formula; symmetry; theory; result
FeCl3·2H2O; No. 12; r2SCAN+rVV10; magnetization M 0.00 μB per atom
scandium tantalum iron silicide ScTaFeSi2; No. 12; DFT-r2SCAN; "largest atom-resolved magnetic moment 0.95 Bohr magnetons; saturation magnetisation μ_0M_s 0.00 T; magnitude of the spin polarisation of the Fermi-level density of states 0.0 %; energy gain of the FM state over the most stable alternative spin configuration -8 meV per magnetic atom"